diamond cubic Si [Fd-3m], C on Si's site next to N on Si's site, charge 0, spin 1/2, about C3v symmetry, nucleus: C with 3 Si at 1.90 Å, part of the defect and with the most spin | HSE (remark: sensitive to the k-mesh) | spin density integrated over the atom's Voronoi cell 0.568 electrons | net s-electron spin within the atom's projector augmented-wave sphere 0.019 electrons | integrated p spin density inside the atomic PAW sphere 0.280 electrons